Computed values

A periodically ordered alloy containing 1 Mg_Ga per 8 Ga lattice sites in GaN (P6₃mc, hexagonal) (wurtzite, charge-neutral Ga₇MgN₈ supercell, space group P3m1, uniaxial tension along [0001], other stress components relaxed) was studied in r²SCAN (remark: run without spin, though a magnetic state lies lower at the highest stress), where its distance between the Ga-N neighbours that the load stretches most (at 0% tensile strain) equals 1.968 Å, its distance between the Ga-N neighbours that the load stretches most (at 1% tensile strain) equals 1.978 Å, its distance between the Ga-N neighbours that the load stretches most (at 2.5% tensile strain) equals 1.995 Å, its distance between the Ga-N neighbours that the load stretches most (at 5% tensile strain) equals 2.030 Å, its distance between the Ga-N neighbours that the load stretches most (at 7.5% tensile strain) equals 2.077 Å and its distance between the Ga-N neighbours that the load stretches most (at 10% tensile strain) equals 2.140 Å.